First-principles data

With r2SCAN molecular dynamics, we obtain for a primary O recoil in HfO2 (monoclinic baddeleyite structure, axes a < b < c, β = 99°, bonded to 4 Hf, 192-atom cell at 0 K, kicked along [0.17 -1 0.28], 30° from pointing at a bonded neighbour, on a line that passes 1.1 Å from the Hf atom 1.9 Å ahead, one trajectory after a recoil of 35.7 eV) a residual Hf vacancy count of 0.00, a residual O vacancy count of 1, a residual misplaced atom count (interstitial, shifted or anti-site) of 2, a number of atoms that replaced another atom of the same element of 0.00 and a final displacement of the primary knock-on atom of 0.4 Å.